{"formula": "oxygen vacancy (V_O) close to the interface between amorphous HfO2 and amorphous InGaZnO4", "case": "5.6 Å into the amorphous HfO2 from interface 2, total charge +1, reaction: H in the O vacancy → the vacancy + H on a nearby anion", "xc": "DFT (r2SCAN)", "remark": "one path at one site in one model; may include a change elsewhere in the stack; not checked against measurements", "E_a (forward) [eV]": 2.34}
{"formula": "Si dangling bond with three Si back-bonds in the near-interface region of Si(001) covered by Si2N2O", "case": "1.0 Å into the Si from interface 2, total charge 0, reaction: Si• + H2 → Si-H + H", "xc": "HISS", "remark": "one path at one site in one model; the released atom ends up bonded, not free; an end point may not be fully relaxed; the same calculation in HSE06 missed its lab check", "E_a (forward) [eV]": 0.88}
{"formula": "O vacancy near the interface of monoclinic HfO2 with its (001) face on amorphous SiO2", "case": "2.5 Å into the monoclinic HfO2 from interface 1, total charge 0, reaction: among the atoms of the O vacancy + H2, a step that breaks Hf-H and forms Hf-H and Hf-H", "xc": "RPBE", "remark": "one path at one site in one model; a more direct path may be much lower; the start was held apart, and is no minimum; a doubtful saddle; no saddle lies above both ends; not checked against measurements", "E_a (forward) [eV]": 0.00}
{"formula": "three-Ga-backed N dangling-bond trap near the Al2O3-on-Al0.25Ga0.75N(0001) interface", "case": "1.0 Å into the Al0.25Ga0.75N from interface 2, the N face, (000-1), of Al0.25Ga0.75N against Al2O3, total charge 0, reaction: N• + H2 → N-H + H", "xc": "LC-ωPBE", "remark": "one path at one site in one model; a doubtful saddle; no saddle lies above both ends; not checked against measurements", "E_a (forward) [eV]": 0.00, "backward barrier [eV]": 0.65}
{"formula": "As DB (neighbors: 2 Ga, 1 Al) near the Al2O3/GaAs(001) interface (As-terminated GaAs)", "case": "1.0 Å into the GaAs from interface 2, the lower As-terminated (001) face of GaAs against Al2O3, total charge 0, reaction: among the atoms of As• + HF, a step that breaks As-H and Al-F and forms As-H and Al-F", "xc": "HISS", "remark": "one path at one site in one model; a more direct path may be much lower; the dangling bond's spin starts on another atom; an end point may not be fully relaxed; more than one step, with one saddle converged; not checked against measurements", "E_a (forward) [eV]": 1.92, "backward barrier [eV]": 0.76}
{"formula": "O vacancy near the interface of SiO2 on a Si0.75Ge0.25(001) layer strained to the Si lattice", "case": "0.9 Å into the Si0.75Ge0.25 from interface 1, total charge +1, reaction: Si-H-Si → Si-Si + H on a nearby anion", "xc": "HISS", "remark": "one path at one site in one model; not checked against measurements", "E_a (forward) [eV]": 1.98, "backward barrier [eV]": 1.15, "energy difference between final and initial states, E_f − E_i [eV]": 0.83}
{"formula": "Si dangling bond (O_3≡Si•) near the nitrided SiO2/Si(001) interface", "case": "5.8 Å into the amorphous SiO2 from interface 1, total charge 0, reaction: Si• + H2 → Si-H + H", "xc": "DFT (r2SCAN)", "remark": "one path at one site in one model; the same calculation in HSE06 missed its lab check", "E_a (forward) [eV]": 0.38, "backward barrier [eV]": 0.20, "energy difference between final and initial states, E_f − E_i [eV]": 0.18}
{"formula": "oxygen vacancy (V_O) close to the interface between amorphous SiO2 and amorphous InGaZnO4", "case": "3.1 Å into the amorphous InGaZnO4 from interface 2, total charge +1, reaction: H in the O vacancy → the vacancy + H on a nearby anion", "xc": "hybrid DFT (HSE06)", "remark": "one path at one site in one model; not checked against measurements", "E_a (forward) [eV]": 1.00}
{"formula": "Ga3≡N• dangling bond near the SiO2/polar Al0.25Ga0.75N interfaces", "case": "1.0 Å into the Al0.25Ga0.75N from interface 2, the N face, (000-1), of Al0.25Ga0.75N against SiO2, total charge 0, reaction: N• + H2 → N-H + H", "xc": "DFT (r2SCAN)", "remark": "one path at one site in one model; not checked against measurements", "E_a (forward) [eV]": 0.37, "backward barrier [eV]": 0.87, "energy difference between final and initial states, E_f − E_i [eV]": -0.49}
{"formula": "a Si dangling bond (backed by two Si and one O) near the interface of HfO2/SiO2 on Si(001)", "case": "0.6 Å into the Si from interface 1, the upper (001) face of Si against SiO2, total charge 0, reaction: Si• + HF → Si-F + H", "xc": "HISS", "remark": "one path at one site in one model; the molecule starts bonded to another atom; the released atom ends up bonded, not free; not checked against measurements", "E_a (forward) [eV]": 2.03, "energy difference between final and initial states, E_f − E_i [eV]": 0.16}
{"formula": "regular O atom near the a-HfO2/a-InGa3Zn2O8 interface", "case": "6.3 Å into the amorphous InGa3Zn2O8 from interface 1, total charge +1, reaction: O-H → H on another O, sought towards the channel's middle", "xc": "hybrid DFT (HSE06)", "remark": "one path at one site in one model; not checked against measurements", "E_a (forward) [eV]": 0.06, "backward barrier [eV]": 0.05, "energy difference between final and initial states, E_f − E_i [eV]": 0.01}
{"formula": "Si dangling bond bonded to two C atoms and one N atom near the interface between nitrided SiO2 and 4H-SiC(11-20)", "case": "0.6 Å into the 4H-SiC from interface 1, total charge 0, reaction: Si-H + HCl → Si-Cl + H2", "xc": "HISS", "remark": "one path at one site in one model; not checked against measurements", "E_a (forward) [eV]": 0.87, "backward barrier [eV]": 1.84, "energy difference between final and initial states, E_f − E_i [eV]": -0.97}